Calculated properties

At the PBE level, TbIrSi2 in No. 71 shows a net spin moment of 1.5 Bohr magnetons per atom.

According to r2SCAN+rVV10, HfTi2TaO8 in No. 44 has a net spin moment of 0.1 Bohr magnetons per atom.